C17H16O3 [P-1]
functional: r2SCAN+rVV10
formation energy: -0.14 eV per atom

Na2Co2TeO6 [C2/m]
functional: r2SCAN+U
formation energy: -1.55 eV per atom